First-principles data

* α-cristobalite SiO2(101) with 4.9 single silanols per nm², surface O atom (bonded to H and Si, and to Hf of the adsorbate; donating an H bond to O; 0.1 Å below the adsorbate-free surface's top heavy atom) beside intact adsorbed HfBr4, coverage 0.61 per nm²: r2SCAN on r2SCAN+rVV10 geometries ground-state q_Bader(O) -1.49 e, Bader charge of O with the core hole (hole charge included) -0.92 e
* a-InGaZnO (In:Ga:Zn = 2:1:2) with one O atom replaced by F, at an O site originally bonded to Zn at 1.97 Å, In at 2.04 Å, In at 2.09 Å, Fermi level at the conduction band minimum, against ½F2 and ½O2: r2SCAN meta-GGA (remark: a learned potential made the glass; not checked against measurements; one site in one model; in a larger cell the conduction band may take its electrons) E^f (q = -1) 1.62 eV
* NiAl [Pm-3m], S migration by the interstitial mechanism, under 1 bar of S2, as if the solution stayed dilute and no compound formed: PBEsol + harmonic transition-state theory on rescaled r2SCAN geometries and vibrations (remark: not checked against measurements; the small cell strains the saddle, raising its energy) log₁₀ of the permeability Φ (atoms m⁻¹ s⁻¹) at 100 °C -28.7, log₁₀ of the permeability Φ (atoms m⁻¹ s⁻¹) at 400 °C -8.0, log₁₀ of the permeability Φ (atoms m⁻¹ s⁻¹) at 800 °C 1.5
* tetragonal (P42/nmc) phase of ZrO2 doped with Sc on 6.25% of cation sites, with 1.56% of the O sites vacant for charge compensation, clamped to the polar phase's (001) plane at 0% biaxial strain, in its own lowest orientation, one quasi-random Zr30Sc2O63 cell: r2SCAN+rVV10 (remark: not checked against measurements) tr(ε∞)/3 5.03
* amorphous indium gallium zinc oxide with an atomic ratio of In:Ga:Zn = 1:1:2, O atom (bonded to 2 In and 1 Ga; 3.17 Å from the defect) at an O vacancy holding one H (charge +1; as H on metal; the missing O was bonded to 1 In, 1 Ga and 2 Zn; nearest metals Zn at 1.9 Å, Zn at 1.9 Å, In at 2.3 Å, Ga at 2.9 Å and Ga at 3.6 Å): r2SCAN meta-GGA (remark: not checked against measurements; a learned potential made the glass; without the cell's charged background, about 0.2 eV higher per unit of positive charge; with the core hole its sign may differ) O 1s binding energy shift without final-state effects, relative to the O average in the defect-free film 0.11 eV, O 1s binding energy shift in the initial-state approximation, relative to the same atom without the defect 0.00 eV
* wurtzite GaN with Zn on 16.7% of the cation sites and Ge on 16.7% of the cation sites, stress-free, one quasi-random Ga32Zn8Ge8N48 cell, single domain: DFT (PBEsol) (remark: not checked against measurements) stress-form piezoelectric constant (e33) 0.68 C m⁻², stress-form piezoelectric constant (e31) -0.41 C m⁻², stress-form piezoelectric constant (e15) -0.28 C m⁻², e31,f -0.58 C m⁻²
* hydroxylated monoclinic ZrO2(-111), with 4.5 bridging OH per nm², reaction [C2H5O]* + Ru(EtCp)2 → EtCp* + [C2H5O]Ru(EtCp) (Ru(EtCp)2 = bis(ethylcyclopentadienyl)ruthenium) at a full inhibitor layer of ethanol (bound by EtOH + OH* → C2H5O* + H2O; 4.5 per nm²), less one molecule per cell,, 1.33 nm² cell: HSE06-D3(BJ)//r2SCAN+rVV10 (remark: not checked against measurements; a higher saddle may lie on the way; from a constrained structure, not a true saddle; the constraint may raise the top) transition-state energy relative to the separated reactants 3.11 eV, ETS − EIS, with the adsorbed state as initial state (IS) 4.12 eV
* Mo thermal ALD on Mo(110) with Mo(C6H6)(CO)3 as the precursor and (CH3)3CNH2 as the co-reactant, doses: 10 Pa for 2 s then 100 Pa for 10 s, with 5 s purges: a mean-field microkinetic model on RPBE//rev-vdW-DF2 (worse than guessing on published processes) (remark: this model missed its lab check; the model has no sink for the precursor's carbon, so any that stays limits growth; unlimited, CVD-like growth from an endless supply of gas, with solid C favoured) net Mo loading per cycle at T = 100 °C 0.49 atoms/nm²
* amorphous InGaZnO4 of low density (5.53 g/cm³), Zn atom (bonded to 4 O at 1.88 to 2.16 Å), defect-free, quenched sample 1: HSE06 on r2SCAN geometries (remark: such values missed their lab check; a learned potential made the glass; the sign means little, as η is near 1) ⁶⁷Zn NMR quadrupolar coupling parameter C_Q -26.6 MHz
* SiH3(NMe2) adsorbed on amorphous Si2N2O with 1.7 NH2, 3.4 OH and 3.4 NH per nm², coverage 0.85 per nm², intact: r2SCAN+rVV10 (remark: one small patch, and a learned potential made the glass; the surface is metastable, as it has a lower form) Bader net charge on the adsorbed molecule or its fragments 0.03 e, adsorption-induced vacuum level shift -0.19 eV
* the gas-phase ion-pair formation e⁻ + InH2(AsH3) → InH2⁻ + AsH3⁺ + e⁻: PBE0-D3(BJ)//ωB97X-D3(BJ) (remark: not checked against measurements) thermochemical threshold Eth(0 K) 8.68 eV
* neutral V atom interacting with a neutral Nb atom in vacuum, lowest electronic state found, the interaction energy over the bare nuclei's repulsion: scalar-relativistic r2SCAN (remark: not checked against measurements) screening function Φ(R = 0.6 Å) 0.0397, screening function Φ(R = 0.7 Å) 0.0270, screening function Φ(R = 0.8 Å) 0.0175